DFT results

According to mBJ, ZrAg2MgSe4 in I-4 has a calculated minimum direct energy gap of 2.347 eV.
According to r2SCAN meta-GGA, ReNa2RbO4 in I-4 has a calculated minimum direct energy gap of 2.197 eV.
According to SCAN+rVV10, InSH in Pm has a calculated minimum direct energy gap of 2.020 eV.
At the r²SCAN0 level, MgNa2H4 in I4/mmm shows a calculated minimum direct energy gap of 6.163 eV.
At the evGW@r²SCAN level, SnPbSe2 in P21/m shows a calculated minimum direct energy gap of 0.923 eV.
Experiment gives unstrained AgGaO2 (β, cristobalite structure, Pna21) a band gap of 2.18 eV. At the WC level, alpha-AgGaO2 in R-3m (+1.6% uniaxial strain along [0001]) shows a calculated minimum direct energy gap of 1.503 eV.
At the HSE06 hybrid DFT level, HgCd4S3Se2 in Imm2 (on the lattice of HgZn4S3Se2) shows a calculated minimum direct energy gap of 1.853 eV.
At the HSE06+D3(BJ) level, C4H5NO4Se in P-1 (+0.8% uniaxial strain along [010]) shows a calculated minimum direct energy gap of 4.780 eV.